Computed values

Formula; Symmetry; Case; Theory; Remark; Surface energy [J/m2]
HfTa4C5; I4/m; (001) surface, 6.7 Å film; hybrid DFT (HSE06); doubtful: it includes the strain energy of another functional's geometry; 1.70